DFT results

formula	functional	remark	Mg_Al–V_Al pair migration barrier along [-111] [eV]	Mg_Al–V_Al pair migration barrier along [1-45] [eV]
diffusion of magnesium along a Σ7 (321)[-111] symmetrical tilt grain boundary in face-centered cubic aluminum	RPBE	the same calculation in r2SCAN missed its lab check	0.87	0.87